CH$_{3}$* on Rh(211) at an EtCp precoverage of 1.7 nm⁻², 1.78 nm² cell by optB88-vdW//rev-vdW-DF2 (remark: the same calculation in rev-vdW-DF2 missed its lab check on clean surfaces; the clean surface's cell may differ in width) → shift in adsorption energy vs. the clean surface (positive if weaker) 0.02 eV
tetragonal ZrO$_{2}$:La,Ta (P42/nmc, 6.25% La and 6.25% Ta relative to all cations), clamped to the polar phase's (001) plane at +2% biaxial strain, in its own lowest orientation, one quasi-random Zr28La2Ta2O64 cell by PBEsol (remark: the same calculation in r2SCAN+rVV10 missed its lab check; the tetragonal cell is distorted, and is tetragonal only on average) → total energy relative to the ferroelectric orthorhombic (Pca2_1) film 6.9 meV per formula unit
ZrSSe/PtSe$_{2}$ van der Waals bilayer sliding from AbC AbC to AbC BcA stacking, upper ZrSSe layer with Se facing PtSe$_{2}$, S facing vacuum and Zr in between, sites lettered from the bottom, anions in capitals, strained to a common lattice by LDA (remark: not checked against measurements) → in-plane lattice constant 3.668 Å
the gas-phase ligand exchange Ta(N(CH3)2)5 + SiH2Cl2 → TaH(N(CH3)2)4 + SiHCl2N(CH3)2 by ωB97M-V//ωB97X-D3(BJ) (remark: not checked against measurements) → ΔH$_{r}$(T = 298 K) -12.7 kJ mol⁻¹, reaction free energy ΔG at 100 °C and 1 bar -26.8 kJ mol⁻¹, reaction free energy ΔG at 200 °C and 1 bar -29.7 kJ mol⁻¹, reaction free energy ΔG at 300 °C and 1 bar -32.5 kJ mol⁻¹, reaction free energy ΔG at 400 °C and 1 bar -35.2 kJ mol⁻¹
SnO$_{2}$ glass, one triplet O2 molecule, at one cell's lowest site, centred 1.28 Å from the nearest atom of the undisturbed glass, closest contact O to O 2.34 Å, at rest by r2SCAN+rVV10 (remark: a learned potential made the glass; bonds of the glass change; the search can miss sites where the gas takes an electron or reacts) → highest harmonic eigenfrequency of the guest with the glass immobilised 1400 cm⁻¹, 2nd highest harmonic frequency of the guest (host atoms fixed) 380 cm⁻¹, ω$_{harm}$ of the guest (3rd highest mode, fixed host) 310 cm⁻¹, 4th highest harmonic vibrational wavenumber of the guest in the rigid glass 170 cm⁻¹, 5th highest harmonic vibrational wavenumber of the guest in the rigid glass 150 cm⁻¹, 6th highest harmonic vibrational wavenumber of the guest in the rigid glass 140 cm⁻¹
polar Pca2₁ Hf$_{0.5}$Zr$_{0.5}$O$_{2}$ containing Mg on 6.25% of cation sites together with compensating O-site vacancies on 3.12% of O sites, (111) film at +2% biaxial strain, one quasi-random Hf15Zr15Mg2O62 cell, uniform polarization reversal with oxygen crossing the cation planes, through Pbcm by PBEsol (remark: not checked against measurements) → ferroelectric switching barrier 169.3 meV per formula unit, E$_{reversed}$ − E$_{initial}$ (dopants fixed in place) 22.8 meV per formula unit, P$_{sp}$ (half the switching charge along c) 71.7 μC/cm²
tetragonal (P42/nmc) ZrO2 with Y on 6.25% of the cation sites and Cl on 3.12% of the anion sites, stress-free, one quasi-random Zr30Y2O62Cl2 cell by r2SCAN+rVV10 → mean Bader charge on Y atoms 2.25 e, mean Bader charge on Zr atoms 2.68 e, mean Bader charge on O atoms -1.35 e, mean Bader charge on Cl atoms -0.69 e
CuAu-I ordered In$_{0.5}$Ga$_{0.5}$As, defect pair of a carbon atom occupying an arsenic lattice site and a carbon atom occupying an arsenic lattice site, an ordered alloy, in its lowest form at each charge by r2SCAN (remark: not checked against measurements) → lowest of the three principal elastic dipole components, charge +2, Fermi level pinned to the VBM (positive = lattice dilation) -7.2 eV, intermediate principal value of the force dipole tensor (elastic dipole, positive for dilation of the crystal) in the +2 charge state, E$_{F}$ at the valence band top -2.8 eV, P$_{1}$ in the +2 charge state for E$_{F}$ = E$_{v}$ (elastic dipole principal values ordered P$_{1}$ ≥ P$_{2}$ ≥ P$_{3}$, positive for dilatation of the crystal) 2.1 eV
unsupported 8-cation-layer (101) slab cleaved from ferroelectric o-ZrO$_{2}$ (Pca21), polar axis c, with 1 × (Cl⁻ added on the positive face and H⁺ added on the negative face) per 37 Å² cell by r2SCAN+rVV10 (remark: not checked against measurements; the bare film is only metastable) → HCl adsorption energy per pair of charges placed on the faces, relative to the clean slab (negative if exothermic) -3.874 eV
Al$_{3}$O$_{3}$N glass, reaction Al-N + NH3 → Al-NH2 + H-N of one molecule with one Al-N bond, at one 1.92 Å bond picked as typical, with the attacked Al bonded to 2 O and 2 N, and the leaving N to 4 Al at angles of 100°, 101° and 113° to the bond by r2SCAN+rVV10 (remark: this method missed its lab check on reaction energies; a learned potential made the glass; other bonds change too; the search is unsure in glasses with a metal; includes a lasting rearrangement of the glass) → free energy change of the reaction at 25 °C with every gaseous species at 1 bar 2.34 eV, free energy change of the reaction at 400 °C with every gaseous species at 1 bar 3.03 eV, free energy change of the reaction at 900 °C with every gaseous species at 1 bar 3.90 eV
gaseous Pt(C2Me2)(CO)2, name: (2-butyne)dicarbonylplatinum by ωB97X-D3(BJ) → shortest center-to-ligand Pt-C distance 1.939 Å, longest Pt–C distance from the central atom to a ligand 2.045 Å, angle subtended at Pt by two C atoms 103 degrees, smallest C-Pt-C2Me2 angle 128 degrees, largest C-Pt-C2Me2 angle 129 degrees
substitutionally Ga-doped MgZnO$_{2}$ (Pmc21, 6.25% of Zn sites, 1.3×10²¹ cm⁻³), ordered alloy, periodic array of neutral dopants, at the undoped r2SCAN lattice, no spin-orbit coupling by r2SCAN (remark: the same calculation in HSE06 missed its lab check) → a-axis optical effective mass of the pure host with the Fermi level rigidly shifted to give the same electron density 0.496 mₑ, optical effective mass along b of the undoped host in the rigid-band approximation at the same electron concentration 0.516 mₑ, m*$_{opt}$ ∥ c (undoped host, rigid bands, same n) 0.505 mₑ
dissociation of Ir(cyclo[C(CH$_{2}$CH$_{2}$)CHCHCHCH])(CHD)* into Ir(CHD)* and cyclo[C(CH$_{2}$CH$_{2}$)CHCHCHCH]* on the Ir(100) surface, chd: 1,3-cyclohexadiene by rev-vdW-DF2 (remark: this method puts whole depositions too far uphill; an adsorbate's ring lies on the surface, and has nearly left its metal) → ΔE$_{r}$ (each adsorbed species calculated separately) -0.46 eV
capacitor at V = 0 (film: wurtzite Al$_{0.86}$B$_{0.14}$N (0001), both electrodes: NbN (111) with Nb termination), 8 cation planes thick, ordered alloy with zigzag chains of the rarer cation, rock-salt NbN strained to fit the film, single domain, planes counted from the interface that the polarization points away from by r2SCAN+rVV10 (remark: not checked against measurements; an electrode reconstructed; an interface reacted) → Bader charge averaged over the cations in cation plane 1 2.35 e, Bader charge averaged over the cations in cation plane 2 2.36 e, Bader charge averaged over the cations in cation plane 3 2.36 e, Bader charge averaged over the cations in cation plane 4 2.36 e, Bader charge averaged over the cations in cation plane 5 2.36 e, Bader charge averaged over the cations in cation plane 6 2.36 e
gas-phase reaction [LiMe]2 → 2 LiMe by a collision-limit estimate on ωB97M(2)//PBE0-D3(BJ) (remark: not checked against measurements) → common logarithm of an upper bound on the high-pressure-limit rate constant in s⁻¹ at 200 °C -4.2, common logarithm of an upper bound on the high-pressure-limit rate constant in s⁻¹ at 300 °C -0.7, common logarithm of an upper bound on the high-pressure-limit rate constant in s⁻¹ at 400 °C 1.7
reaction Al(Me-amd)(C2H5)2* → Al(Me-amd)(C2H5)* + C2H5* on Al/Cu-terminated θ-CuAl2(101), Me-amd: N,N'-dimethylacetamidinate by rev-vdW-DF2 (remark: this method puts whole depositions too far uphill) → ΔE$_{r}$ (each adsorbed species calculated separately) -0.23 eV